Simulation summary

N on O's site in amorphous InGaZnO4 of low density (5.24 g/cm³), at an O site originally bonded to Ga at 1.81 Å, Ga at 1.86 Å, Zn at 2.00 Å | DD-PBE0 (remark: a learned potential made the glass; not checked against measurements, and a related check on crystals missed; one site in one model; includes a lasting rearrangement of the glass) | trap depth Ec − Et (−/+) 1.39 eV | trap level Et − Ev (−/+) 2.46 eV
CuAu-ordered AlGaAs2 in P-4m2, Be_Ga, alloy with an ordered atomic arrangement | DD-RSH-CAM (remark: this method missed its lab check) | maximum stable charge state, q_max 0.00 e | lowest stable charge state -1 e
an isolated pair of neutral Ti and Ga atoms, lowest electronic state found, relative to the separate atoms | scalar-relativistic LDA (remark: not checked against measurements) | E_int at R = 2 Å -1.119 eV | E_int at R = 2.2 Å -2.120 eV
single gas-phase pair of neutral Se and Ba atoms, lowest state found, referenced to the free atoms | scalar-relativistic PBE0 (remark: not checked against measurements) | E_int at R = 0.7 Å 920.3 eV | E_int at R = 0.8 Å 557.2 eV | E_int at R = 0.9 Å 350.8 eV | E_int at R = 1 Å 230.9 eV | E_int at R = 1.1 Å 156.4 eV | E_int at R = 1.2 Å 107.3 eV